cubic K3Sb was studied in r2SCANh, where its E_f equals -0.55 eV per atom. Experimentally, K3Sb (Na3Bi type, P63/mmc) has a formation enthalpy of -45 kcal/mol (298 K).
BaOsIrP2 (I-4m2) was studied in DFT (r2SCAN), where its E_f equals -0.94 eV per atom.
TiZr15Zn16N32 (P1) was studied in DFT (r2SCAN), where its shear modulus G equals 36 GPa and its Young modulus equals 99 GPa.
V2TaLa3O9 (P21/c) was studied in r2SCAN+U, where its E_f equals -3.33 eV per atom.
Within r2SCAN+rVV10, Pb2PoTe (R-3m) is found to have a crystal density of 8.86 g/cm³, an energy relative to competing phases of 3 meV per atom and a cohesion energy of 3.20 eV per atom.
Within optB86b-vdW, Bi2Te3-type In2Te3 is found to have a crystal density of 6.64 g/cm³, an energy relative to competing phases of 19 meV per atom and a density of states at the Fermi level of 0.24 per eV per atom. When In2Te3 (F-43m) is measured, the density is 5.75 g/cm³.
Mo3V2O14 (C2) was studied in a switching path (energies and Berry phases in r2SCAN+U), where its intrinsic coercive electric field E_c equals 8.4 MV/cm.
CdB4N4 (P-6m2) was studied in DFT (r2SCAN), where its E_f equals -1.19 eV per atom.
Within DFT (r2SCAN), NbMg2LaN4 (Pnma) is found to have an atomic volume of 14.9 Å³ per atom.
Within hybrid DFT (HSE06), GaZnPS (P3m1) is found to have a minimum vertical separation between the two lowest conduction bands near the CBM (HSE06, up to 5 eV) of 0.31 eV.
Within DFT (r2SCAN), Cs2WO6Te (211) (P213) (remark: perhaps lowered by a distortion) is found to have a surface energy per unit area of 0.30 J/m^2.
The (102) surface of MgZn3Se4 (I-42m) was studied in r2SCAN+rVV10, where its surface energy per unit area equals 0.56 J/m^2.
Within rev-vdW-DF2, MoWSi2P6 (P-3m1) is found to have a net spin moment of 0.00 μB/atom.
SnF3 (R-3) was studied in r2SCAN+rVV10, where its calculated band gap equals 4.56 eV.
Within r2SCAN+U, NiCoO2 (P4/mmm) is found to have a max. atomic moment of 2.58 μB, a μ_0M of 0.00 T and an energy change from FM to the most stable non-FM ordering of -88 meV per magnetic atom.
PtBaSi2P (001) (I4mm) was studied in DFT (PBEsol), where its surface energy per unit area equals 0.93 J/m^2.
Within hybrid DFT (HSE06), Zn3SeS2 (Cc) is found to have a calculated min. direct gap of 2.99 eV and a bandgap calculated with spin–orbit coupling (SOC) of 2.93 eV.
Within r2SCAN, from the optical spectrum, Au3PdNa2 (R-3m) is found to have a plasma frequency of the conduction electrons of 4.79 eV.
AlYO3 (Pnma) was studied in DFT (r2SCAN), where its crystal density equals 5.35 g/cm³, its energy relative to competing phases equals -2 meV per atom and its cohesion energy equals 6.88 eV per atom. In the lab, it shows a density of 5.35 g/cm³ (perovskite, from unit-cell volume).
ZnTa2O6 (R3) was studied in HSEsol, where its ε(0) equals 48.9. When ZnTa2O6 (Pbcn) is measured, the static permittivity is 38 (ceramic, 298 K).
FeMn3S4 (P-3m1) was studied in DFT (r2SCAN), where its net spin moment equals 0.12 μB/atom.
Nb3NiBi2PbTlO13 (P1) (temperature: 300) was studied in Boltzmann equation in PET-OMat, on a structure that the potential relaxed and DFT didn't (remark: without scattering by spins), where its BTE-calculated LTC along the b axis at 300 K using a machine-learning force field (MLFF) equals 1.23 W/(m·K) and its c-axis phonon thermal conductivity κ_ph at T = 300 K (Boltzmann transport equation, MLFF) equals 1.14 W/(m·K).
Within HSEsol, Be4TeO7 (P63mc) is found to have a calculated band gap of 4.88 eV.
TiHfMg2N4 (R-3m) was studied in r2SCAN with the gap of HSE06, with independent particles, where its imaginary part of the film's refractive index at 248 nm equals 1.30 and its optical constant n of the film at a wavelength of 248 nm equals 2.72.
Cu2HgZn2Si2Te8 (P-4) (temperature: 600, bands: hse06, carriers: holes, doping: 19) was studied in phonons at Γ and the response to a field (r2SCAN), where its low-frequency dielectric constant used as input to AMSET equals 13.4 and its effective polar optical phonon energy equals 16 meV.
Co3YO6 (Cmcm) was studied in DFT (r2SCAN), where its E_f equals -1.97 eV per atom.
Within DFT (PBEsol), ZnScHo (100) (Pnma) is found to have a WF of 3.65 eV.
Within PBE0, AcYO3 (Pnma) is found to have an E_f of -3.60 eV per atom.
Within Boltzmann equation in r2SCAN+rVV10, chalcopyrite ZnGeAs2 (temperature: 300) is found to have an average κ_lat (r2SCAN+vdW, 300 K) of 20.6 W/(m·K), a r2SCAN BTE phonon thermal conductivity κ_ph in the direction of poorest heat conduction at 300 K of 20.27 W/(m·K), a κ_L,max/κ_L,min at 300 K (r2SCAN, BTE) of 1.05, a mean phonon Γ/ω at 300 K (r2SCAN BTE) of 0.74 % and an off-diagonal share of the lattice thermal conductivity at 300 K from r2SCAN Boltzmann transport of 1.10 %. Experimentally, it has a thermal conductivity of 0.114 W/(cm K) (chalcopyrite).
Within r2SCAN+rVV10, Cu2ThP2 (10-11) (P-3m1) is found to have a surface energy per unit area of 0.92 J/m^2.
Within DFT (r2SCAN), SnHgCaSr (100) (P4/nmm) is found to have a surface energy per unit area of 0.64 J/m^2.
GeSbTe (P-3m1) was studied in r2SCAN+rVV10, where its atomic volume equals 29.8 Å³ per atom.